Calculated properties

Compound, Symmetry, Functional, Result
K2PaV2O7, No. 12, r2SCAN+U, electron density of states mass 3.5 m_e; effective density of conduction states at 300 K 1.7e+20 per cm³; distance to the next conduction band of its spin 0.50 eV; distance to the conduction bottom of the other spin 0.76 eV; hole mass 2.3 m_e; hole density of states mass 2.3 m_e
Bi4CoS7, No. 12, r2SCAN, electron density of states mass 7.0 m_e; effective density of conduction states at 300 K 4.7e+20 per cm³; distance to the next conduction band of its spin 0.23 eV; hole mass 0.96 m_e; hole density of states mass 1.5 m_e; effective density of valence states at 300 K 4.5e+19 per cm³
Na2LiCeI6, No. 146, r2SCAN+U, electron density of states mass 24 m_e; effective density of conduction states at 300 K 3e+21 per cm³; distance to the next conduction band of its spin 0.00 eV; distance to the conduction bottom of the other spin 0.88 eV; hole density of states mass 22 m_e; effective density of valence states at 300 K 2.5e+21 per cm³
Sr4Nb2O9, P-1, r2SCAN, electron density of states mass 2.2 m_e; effective density of conduction states at 300 K 8.4e+19 per cm³; distance to the next conduction band 0.30 eV; hole mass 20 m_e; hole density of states mass 11 m_e; effective density of valence states at 300 K 9.7e+20 per cm³
Li2LaAtO6, R-3, r2SCAN, electron density of states mass 3.0 m_e; effective density of conduction states at 300 K 1.3e+20 per cm³; distance to the next conduction band 3.68 eV; hole mass 2.9 m_e; hole density of states mass 11 m_e; effective density of valence states at 300 K 9e+20 per cm³
C12H11ClN4O4, No. 2, r2SCAN+rVV10, electron density of states mass 5.1 m_e; effective density of conduction states at 300 K 2.9e+20 per cm³; distance to the next conduction band 0.11 eV; hole mass 14 m_e; hole density of states mass 8.8 m_e; effective density of valence states at 300 K 6.5e+20 per cm³
CsKAuF6, No. 8, r2SCAN, electron density of states mass 12 m_e; effective density of conduction states at 300 K 1e+21 per cm³; distance to the next conduction band of its spin 0.07 eV; hole density of states mass 25 m_e; effective density of valence states at 300 K 3.1e+21 per cm³; distance to the next valence band of its spin 1.26 eV
PaIrSn, No. 216, r2SCAN, electron density of states mass 1.6 m_e; effective density of conduction states at 300 K 5.2e+19 per cm³; distance to the next conduction band 0.42 eV; hole mass 0.97 m_e; hole density of states mass 4.7 m_e; effective density of valence states at 300 K 2.5e+20 per cm³
Na5AuO2(CO3), No. 25, r2SCAN, electron density of states mass 1.4 m_e; effective density of conduction states at 300 K 3.9e+19 per cm³; distance to the next conduction band 1.58 eV; hole mass 13 m_e; hole density of states mass 13 m_e; effective density of valence states at 300 K 1.2e+21 per cm³
BaUBr6, No. 9, r2SCAN+rVV10, electron density of states mass 18 m_e; effective density of conduction states at 300 K 1.9e+21 per cm³; distance to the next conduction band of its spin 0.00 eV; hole density of states mass 16 m_e; effective density of valence states at 300 K 1.6e+21 per cm³; distance to the next valence band of its spin 0.00 eV
C17H12ClNO5, No. 2, r2SCAN+rVV10, electron density of states mass 9.9 m_e; effective density of conduction states at 300 K 7.8e+20 per cm³; distance to the next conduction band 0.09 eV; hole mass 28 m_e; hole density of states mass 8.8 m_e; effective density of valence states at 300 K 6.5e+20 per cm³
C8H12N12, No. 14, r2SCAN+rVV10, electron density of states mass 8.0 m_e; effective density of conduction states at 300 K 5.7e+20 per cm³; distance to the next conduction band 0.00 eV; hole density of states mass 23 m_e; effective density of valence states at 300 K 2.8e+21 per cm³; distance to the next valence band 0.00 eV
MnGe(BO3)2, No. 148, r2SCAN+U, electron density of states mass 0.90 m_e; effective density of conduction states at 300 K 2.1e+19 per cm³; distance to the next conduction band of its spin 0.86 eV; hole mass 6.7 m_e; hole density of states mass 10 m_e; effective density of valence states at 300 K 8.5e+20 per cm³
MgMn4O8, Imm2, r2SCAN+U, electron density of states mass 0.57 m_e; effective density of conduction states at 300 K 1.1e+19 per cm³; distance to the next conduction band of its spin 0.41 eV; distance to the conduction bottom of the other spin 0.18 eV; hole mass 2.5 m_e; hole density of states mass 3.8 m_e
K2Mo2O5(C2O4)2·2H2O, No. 14, r2SCAN+U+rVV10, electron density of states mass 14 m_e; effective density of conduction states at 300 K 1.3e+21 per cm³; distance to the next conduction band 0.00 eV; hole mass 21 m_e; hole density of states mass 21 m_e; effective density of valence states at 300 K 2.4e+21 per cm³
Li4DySc3Se8, R-3m, r2SCAN, electron density of states mass 1.2 m_e; effective density of conduction states at 300 K 3.5e+19 per cm³; distance to the next conduction band 0.00 eV; hole mass 0.68 m_e; hole density of states mass 1.8 m_e; effective density of valence states at 300 K 6e+19 per cm³
K2AlF5, No. 123, r2SCAN, electron density of states mass 0.65 m_e; effective density of conduction states at 300 K 1.3e+19 per cm³; distance to the next conduction band 2.76 eV; hole mass 8.2 m_e; hole density of states mass 9.6 m_e; effective density of valence states at 300 K 7.5e+20 per cm³
Cs2KNpO5, No. 71, r2SCAN, electron density of states mass 41 m_e; effective density of conduction states at 300 K 6.7e+21 per cm³; distance to the next conduction band 0.62 eV; hole mass 3.1 m_e; hole density of states mass 4.9 m_e; effective density of valence states at 300 K 2.7e+20 per cm³
Tl3DyBi2S6, No. 12, r2SCAN+rVV10, electron density of states mass 0.39 m_e; effective density of conduction states at 300 K 6.1e+18 per cm³; distance to the next conduction band 0.95 eV; hole mass 0.83 m_e; hole density of states mass 0.88 m_e; effective density of valence states at 300 K 2.1e+19 per cm³
YAl7N8, No. 8, r2SCAN, electron density of states mass 0.30 m_e; effective density of conduction states at 300 K 4.1e+18 per cm³; distance to the next conduction band 1.04 eV; hole mass 6.3 m_e; hole density of states mass 8.6 m_e; effective density of valence states at 300 K 6.4e+20 per cm³
La3AlCrSe7, No. 1, r2SCAN+rVV10, electron density of states mass 3.7 m_e; effective density of conduction states at 300 K 1.8e+20 per cm³; distance to the next conduction band of its spin 0.01 eV; hole mass 7.8 m_e; hole density of states mass 7.0 m_e; effective density of valence states at 300 K 4.6e+20 per cm³
Cs3Nd2TbTe6, No. 12, r2SCAN+rVV10, electron density of states mass 1.2 m_e; effective density of conduction states at 300 K 3.4e+19 per cm³; distance to the next conduction band 0.27 eV; hole mass 0.55 m_e; hole density of states mass 1.1 m_e; effective density of valence states at 300 K 2.8e+19 per cm³
C8H6BrIN2O3, P-1, r2SCAN+rVV10, electron density of states mass 4.1 m_e; effective density of conduction states at 300 K 2.1e+20 per cm³; distance to the next conduction band 0.08 eV; hole mass 4.9 m_e; hole density of states mass 3.4 m_e; effective density of valence states at 300 K 1.6e+20 per cm³
RbCe2Br6, No. 15, r2SCAN+U, electron density of states mass 15 m_e; effective density of conduction states at 300 K 1.4e+21 per cm³; distance to the next conduction band of its spin 0.00 eV; distance to the conduction bottom of the other spin 0.71 eV; hole density of states mass 15 m_e; effective density of valence states at 300 K 1.4e+21 per cm³